First-principles data

Compound  Symmetry  System  Functional  Remark  Result
polar orthorhombic (Pca21) Hf0.5Zr0.5O2 with Ga on 6.25% of the cation sites and compensating vacancies on 1.56% of the O sites  -  clamped to the polar phase's (001) plane at 0% biaxial strain, in its own lowest orientation, one quasi-random Hf15Zr15Ga2O63 cell  r2SCAN  not checked against measurements  shortest edge of the pseudocubic cell 5.038 Å; middle edge of the pseudocubic cell 5.074 Å; longest edge of the pseudocubic cell 5.264 Å
interstitial H near the Si3N4/Al0.25Ga0.75N interfaces on both polar faces  -  5.8 Å into the Al0.25Ga0.75N from interface 2, the N face, (000-1), of Al0.25Ga0.75N against Si3N4, bonded to 1 N at charge +1, bonded to 3 Al at charge -1  HSE06  one site in one model; a metastable level; the H stays a proton, with its electrons on the stack's own atoms; its depth differs with its charge; this method missed its lab check  transition level above valence band of Al0.25Ga0.75N (0/-1) 1.86 eV; transition level below conduction band of Al0.25Ga0.75N (0/-1) 1.86 eV; transition level above valence band of amorphous Si3N4 (0/-1) 1.46 eV; transition level below conduction band of amorphous Si3N4 (0/-1) 2.99 eV
wurtzite GaN  P63mc  interstitial Ru, in its lowest form at each charge  DD-r2SCAN  not checked against measurements  lowest principal value of the elastic dipole (positive if it expands the crystal) (charge +2, Fermi level at the valence band top) 8.0 eV; middle principal value of the elastic dipole (positive if it expands the crystal) (charge +2, Fermi level at the valence band top) 21.9 eV; highest principal value of the elastic dipole (positive if it expands the crystal) (charge +2, Fermi level at the valence band top) 21.9 eV
polar orthorhombic (Pca21) ZrO2 with Gd on 6.25% of the cation sites and compensating vacancies on 1.56% of the O sites  -  (001) film at -2% biaxial strain, one quasi-random Zr30Gd2O63 cell, single domain, axis 1 the long one and 3 along the polarization as counted from fluorite  r2SCAN+rVV10  functionals disagree widely  clamped-ion piezoelectric constant e33 0.64 C/m²; internal-strain part of the piezoelectric constant e33 -0.73 C/m²
inward transport of carbon atoms at the (100)-oriented palladium surface  -  1.6 C atoms/nm², from its most stable site on the surface to that up to 2.15 Å deep  r2SCAN+rVV10 on rescaled rev-vdW-DF2 geometries  -  overall barrier (without zero-point energy) 1.43 eV
hydroxylated monoclinic HfO2(-111), with 2.3 terminal OH and 2.3 bridging OH per nm²  -  reaction O-H* + O-ZnEt* → (O)2Zn* + C2H6 (later ligand exchange; following O-H* + ZnEt2 → O-ZnEt* + C2H6; the grafted Zn is bonded to one O and one OH of the surface), 1.31 nm² cell  r2SCAN+rVV10  -  Bader charge of the reacting O atom at the transition state -1.25 e; Bader charge of the reacting H atom at the transition state 0.41 e; Bader charge of the reacting Zn atom at the transition state 1.23 e; Bader charge of the reacting C atom at the transition state -0.37 e
amorphous SiO2 with 4.1 OH groups/nm²  -  C atom (in C4H11O2Si; bonded to 2 H and 2 C) of the adsorbed product of the step O-Si(nPr)(OMe)2* + H2O → O-Si(nPr)(OH)(OMe)* + MeOH (earlier: Si(nPr)(OMe)3 binds at O-H and loses OMe as MeOH), coverage 0.69 per nm²  r2SCAN on r2SCAN+rVV10 geometries  one small patch, and a learned potential made the glass; the surface is metastable, as it has a lower form; the product may have lower forms  Bader charge of C (ground state) 0.08 e; Bader charge of C (with the core hole, counting its charge) -1.06 e; adsorbate's gain of Bader electrons with the core hole (which overstates the charge transfer) 0.05
cluster of 2 Pt atoms on adsorbate-free Ge(100) in the p(2×2) buckled-dimer reconstruction  -  lowest form found, including any reaction with the surface  HSE06+D3(BJ)//r2SCAN+rVV10  the same calculation in r2SCAN+rVV10 missed its lab check; may include a change of the surface itself; it reacts with the surface, and a lower structure may well be missing; the program warned about an electronic state  binding energy per atom against free atoms (positive if bound) 5.32 eV
bcc Mo Σ5 (310)[001] symmetrical tilt grain boundary containing O  -  1.27 solute atoms per nm²  r2SCAN  this method missed its lab check  segregation energy from its most stable site in bulk Mo (negative if bound) (most stable site) -2.18 eV
zinc telluride (ZnTe)  -  Cu_Zn  HSE06  this charge state isn't settled  distance from the Cu atom to its nearest neighbour, Te (charge +1) 2.55 Å; displacement of the Cu atom from the lattice site (charge +1) 0.01 Å
amorphous Si3N4 with F and NH surface densities of 4.3 and 4.3 nm⁻², respectively  -  etch step (*N)SiF3 + COF2(g) → *N(COF) + SiF4(g) (COF2 breaking the last Si-N back bond; once the site has reacted with 2 HF), at the Si that starts bonded to F at 1.57, F at 1.58, F at 1.58 and N at 1.67 Å, whose 1.67 Å bond breaks, 1.16 nm² cell  RPBE//r2SCAN+rVV10  r2SCAN+rVV10 missed its lab check on barriers; its edge-sharing tetrahedra may be unusually reactive; one patch of a glass that a learned potential made; one site of one small amorphous model; the surface is metastable, as it has a lower form  activation barrier (from the adsorbed state) 2.54 eV; transition-state energy (relative to the separated reactants) 2.54 eV; reverse barrier (from the adsorbed products) 3.43 eV
(0001) surface of graphite  -  one impact of a neutral 30 eV Ar atom, incident along the normal, aimed at a point 0.1 Å from the highest C atom, on a line that passes 0.10 Å from C at the top and 1.36 Å from C at the top, slab at 0 K, depths below the host's highest atom, negative above it  r2SCAN molecular dynamics  one trajectory, not a mean  kinetic energy of the projectile (at 67.8 fs) 2.45 eV; kinetic energy of the projectile (at 83.1 fs) 5.30 eV; kinetic energy of the projectile (at 95.7 fs) 5.77 eV; kinetic energy of the projectile (at 108 fs) 5.79 eV
amorphous Al2O3 with 7.2 OH/nm²  -  reaction C4H7O2* + H* → nPrCOOH at a full inhibitor layer of butanoic acid (bound by nPrCOOH + OH* → C4H7O2* + H2O; 4.5 per nm²), 1.11 nm² cell  transition-state theory on optB88-vdW//r2SCAN+rVV10  r2SCAN+rVV10 missed its lab check on layers' densities and losses; one patch of a glass that a learned potential made; the slab has a lower form  Arrhenius activation energy of the forward reaction (250 °C) 1.21 eV; log10 of the rate constant of the forward reaction in s⁻¹ (250 °C) 1.6; log10 of the reverse rate constant in s⁻¹ (250 °C) 10.6
gaseous Me2NNH2  -  name: 1,1-dimethylhydrazine  binary-encounter-Bethe (BEB) theory on Hartree-Fock orbitals with an ωB97M-V threshold  not checked against measurements  electron-impact ionization rate coefficient (Maxwellian electrons, kT = 2 eV) 2.8e-16 m³/s; electron-impact ionization rate coefficient (Maxwellian electrons, kT = 3 eV) 2e-15 m³/s; electron-impact ionization rate coefficient (Maxwellian electrons, kT = 5 eV) 1.2e-14 m³/s; electron-impact ionization rate coefficient (Maxwellian electrons, kT = 10 eV) 6.6e-14 m³/s
a-InZnO (In:Zn = 1:1)  -  O atom (neighbours Zn at 1.92 Å (which has 4 O), Zn at 1.95 Å (5 O), Zn at 1.98 Å (4 O), In at 2.09 Å (5 O)), defect-free, quenched sample 3, 1 eV broadening, energy scale calibrated to ZnO's measured peak  r2SCAN with half a core hole  such values missed their lab check; a learned potential made the glass  onset of the O K-edge absorption (where the cross-section reaches 0.25 Mb) 532.31 eV; centroid of the O K-edge absorption (over 528 to 548 eV) 539.01 eV; peak energy of the O K-edge absorption (the only peak) 537.3 eV
amorphous phase of In-Ga-Zn-O with 2:1:1 cation stoichiometry  -  Zn atom (bonded to 4 O at 1.93 to 2.09 Å), defect-free, quenched sample 2  r2SCAN  such values missed their lab check; a learned potential made the glass  quadrupole coupling C_Q of ⁶⁷Zn 15.9 MHz; field-gradient asymmetry η 0.16